First-principles data

- cubic Ti3ZnC (#221): DFT (r2SCAN) resistivity rise at 300 K 0.40 % per K, resistivity at 77 K 3.4 μΩ cm, resistivity of 8nm wire along best of three axes at 300 K 48 μΩ cm, current weighted mean free path at 300 K 4.5 nm, Drude lifetime at 300 K 13 fs, electronic thermal conductivity by Wiedemann Franz at 300 K 23 W/(m K)
- CsCl-type LuHg (#221): DFT (r2SCAN) resistivity rise at 300 K 0.34 % per K, resistivity at 77 K 4.6 μΩ cm, resistivity of 8nm wire along best of three axes at 300 K 28 μΩ cm, current weighted mean free path at 300 K 6.3 nm, Drude lifetime at 300 K 7.9 fs, electronic thermal conductivity by Wiedemann Franz at 300 K 36 W/(m K)
- monoclinic Ti2GeSi (#11): DFT (r2SCAN) resistivity rise at 300 K 0.40 % per K, resistivity at 77 K 2.5 μΩ cm, resistivity of 8nm wire along best of three axes at 300 K 62 μΩ cm, current weighted mean free path at 300 K 14 nm, Drude lifetime at 300 K 37 fs, electronic thermal conductivity by Wiedemann Franz at 300 K 27 W/(m K)
- monoclinic Zr2NiP (#11): DFT (r2SCAN) resistivity rise at 300 K 0.37 % per K, resistivity at 77 K 5.8 μΩ cm, resistivity of 8nm wire along best of three axes at 300 K 32 μΩ cm, current weighted mean free path at 300 K 4.5 nm, Drude lifetime at 300 K 12 fs, electronic thermal conductivity by Wiedemann Franz at 300 K 17 W/(m K)